Simulation summary

formula & case & theory & remark & work function (WF) of the surface with the adsorbed species [eV] \\
\hline
Ru(0001) slab with an ordered (2×2) overlayer of O adatoms in threefold hcp positions (¼ monolayer) & intact adsorbed BuSH, coverage 0.99 per nm² & r2SCAN on r2SCAN+rVV10 geometries & - & 4.16 \\
0.5 ML O(3-fold hollow)/Mo(110)-(2×1) & adsorbed product of the step WF6 → WF5* + F*, coverage 0.89 per nm² & r2SCAN on r2SCAN+rVV10 geometries & the product may have lower forms & 6.04 \\